Simulation summary

TASK on r²SCAN geometries gives MgZnO2 (Pmc2₁) with W replacing 3.12% of the Mg atoms, a dopant density of 6.6×10²⁰ cm⁻³ (ordered alloy, periodic array of neutral dopants, at the undoped r2SCAN lattice, site symmetry m, no spin-orbit coupling) (remark: not checked against measurements; another form is close in energy, and other methods may prefer it) a calculated average energy above Ev of the dopant-induced gap band in the majority-spin channel of 2.37 eV, a calculated lower edge of the spin-up (majority) impurity band in the bandgap relative to EV of 2.27 eV, a calculated energy above Ev of the top of the majority-spin impurity band in the band gap of 2.47 eV, a majority-spin in-gap impurity band (IB) filling factor of 100 %, a degree of localisation on W of the majority-spin impurity band in the gap of 65 % and a contribution from the neighbours of W to the impurity band in the band gap (majority spin) of 21 %.